DFT results

When CaFeAl9 in P63/mmc is calculated with r²SCAN, the shear modulus is 28.0 GPa, the Young's modulus is 75.1 GPa, the Poisson ratio is 0.34, the density is 2.93 g/cm³, the hydrostatic bulk modulus is 77.4 GPa and the universal anisotropy index is 3.9.